Simulation summary

Formula & Symmetry & Theory & Remark & E$_f$ [eV/atom] & lab value \\
\hline
rhombohedral RbTlTe & No. 160 & PET-OMAD-S (machine-learned potential) & - & -0.60 & - \\
triclinic NiC$_2$N$_2$S$_2$ & No. 2 & MS1 & doubtful: it includes the strain energy of another functional's geometry & 0.14 & NiC2N2S2 (C2/m): formation enthalpy 22.8 kcal/mol, or 0.141 eV/atom (298 K) \\
NiSbTe & P3m1 & rVV10 & - & -0.15 & - \\
tetragonal ZrAg$_5$Ga & No. 123 & SevenNet-0 (machine-learned potential) & - & 0.02 & - \\
orthorhombic Pd$_6$In$_3$Hf$_2$Ga & No. 65 & PBEsol & - & -0.64 & - \\
orthorhombic ordered Mg$_{0.25}$Zn$_{0.75}$O & No. 38 & r²SCAN & - & -1.95 & - \\
rhombohedral Mg$_2$LaTaO$_6$ & No. 148 & SevenNet-0 (machine-learned potential) & - & -2.94 & - \\
Cd2TaAlB8 & P6/mmm & AM05 & - & 0.02 & - \\
Sr2Cu2Ag & Immm & optB86b-vdW & doubtful: it includes the strain energy of another functional's geometry & -0.13 & - \\
rhombohedral In$_7$P$_4$As$_3$ & No. 160 & r²SCAN & - & -0.37 & - \\
CaYPdAg & F-43m & rev-vdW-DF2 & - & -0.53 & - \\
CsAgF2 & R-3m & PET-MAD-S 1.6+D3(BJ) (machine-learned potential) & - & -1.95 & - \\
cubic CaRh$_2$ & No. 227 & PET-OMat-S (machine-learned potential) & - & -0.41 & - \\
cubic Mg$_2$Pt$_6$C & No. 225 & HSE06 & - & -0.58 & - \\
rhombohedral Sc$_2$InS & No. 160 & mBEEF & - & -1.22 & - \\
tetragonal Ti$_7$Al & No. 123 & HSE06 & - & -0.08 & - \\
tetragonal Zr$_2$AgCu & No. 123 & PBEsol & - & -0.09 & - \\
rhombohedral NaLi$_2$Au$_3$C$_6$ & No. 155 & MS2 & - & 0.39 & - \\
trigonal AgTlGeF$_6$ & No. 149 & PBEsol & - & -2.01 & - \\
hexagonal strontium nickelate & No. 186 & HSE06 & - & -1.73 & - \\
CaRhNi & Imma & PET-OMat-S (machine-learned potential) & - & -0.34 & - \\
orthorhombic Fe$_5$Pt & No. 65 & rev-vdW-DF2 & doubtful: it includes the strain energy of another functional's geometry & -0.03 & - \\
hexagonal MgScAu$_2$ & No. 194 & HSE06 & doubtful: it includes the strain energy of another functional's geometry & -0.72 & - \\
Na2LiAu3C6 & R32 & MS2 & - & 0.41 & - \\
modified-fluorite ruthenium dioxide & - & OFR2 & - & -1.15 & RuO2 (P42/mnm): formation enthalpy -72.8 kcal/mol (298 K) \\
tetragonal Hg$_2$SnSiBi$_4$ & No. 82 & LDA & doubtful: it includes the strain energy of another functional's geometry & 0.20 & - \\
Sc3IrIn2Al3 & P-62m & LDA+SOC & doubtful: it includes the strain energy of another functional's geometry & -0.67 & - \\
monoclinic Na$_2$SnZrSe$_4$ & No. 10 & LDA & - & -1.15 & - \\
tetragonal Cu$_2$YGaSe$_4$ & No. 121 & WC & doubtful: it includes the strain energy of another functional's geometry & -0.72 & - \\
tetragonal Cs$_2$YbCl$_4$ & No. 139 & r²SCAN & - & -2.47 & - \\
Pb2ZnSn3S6 & C2/m & optB88-vdW & - & -0.64 & - \\
rhombohedral Cd$_3$ZnS$_2$Te$_2$ & No. 160 & HSE06 & - & -0.67 & - \\